First-principles data

bare GaN(10-10) surface, ordered monolayer of the amine C8H19N (R-NH2 → RNH2*, R = octyl), 4.06 molecules per nm², 2 per cell; optB88-vdW on rev-vdW-DF2 geometries (remark: this kind of calculation missed its lab check; such changes were mostly too negative; protons moved, so the layer isn't quite the equation's product); work function change upon coating (vacuum level shift, no band bending): -1.57 eV